Calculated properties

HSE12s predicts that InAl₃Ga₂N₆ (No. 8) (remark: doubtful: it includes the strain energy of another functional's geometry) has a ΔE_mix vs. P31m InGa₅N₆ and P31m InAl₅N₆ of -9.276 meV atom⁻¹.